Calculated properties

With HSE06, we obtain for Ba3Sc4O9 (space group R-3) a ΔH_f of -3.35 eV/atom.

Calculations on SnYI₅ (space group C2/m) with r2SCAN yield a ΔH_f of -1.17 eV/atom.

With r2SCAN, we obtain for CsY2AuO4 (space group P-3m1) a ΔH_f of -2.67 eV/atom.

With r2SCAN, we obtain for Ni₈Si₈HTe₈ (space group R3m) a ΔH_f of -0.12 eV/atom.

With r2SCAN, we obtain for Al₄₄MgThSi₁₄ (space group P2) a ΔH_f of 0.13 eV/atom.

With r2SCAN, we obtain for NaAgBeSiS4 (space group C2221) a ΔH_f of -0.87 eV/atom.

Calculations on WNa₅SbSe₈ (space group C2) with r2SCAN yield a ΔH_f of -0.84 eV/atom.

Calculations on Al2GeSb2SiO12 (space group Cmm2) with r²SCAN+rVV10 yield a ΔH_f of -2.40 eV/atom.

Calculations on Sc₃SiB₄ (space group P6̄m2) with r2SCAN yield a ΔH_f of -0.78 eV/atom.

Calculations on Ti₆FeGeO₁₆ (space group Pmmn) with r²SCAN+U yield a ΔH_f of -2.85 eV/atom.

With r²SCAN+rVV10, we obtain for BiTaTi₂ (space group P4/nmm) a ΔH_f of -0.04 eV/atom.

With HSE06, we obtain for Cu5In2Al3O10 (space group Cmcm) a ΔH_f of -1.75 eV/atom.

Calculations on Sr12RuGe3H6O4 (space group Im-3) with r2SCAN yield a ΔH_f of -1.36 eV/atom.

With r2SCAN, we obtain for Hf16Ni31AgAl16 (space group I-43m) a ΔH_f of -0.61 eV/atom.

With r²SCAN+rVV10, we obtain for copper dioxide (space group Pnnm) a ΔH_f of -0.25 eV/atom.

With r2SCAN, we obtain for Pd₂TiSc (space group Fm3̄m) a ΔH_f of -0.65 eV/atom.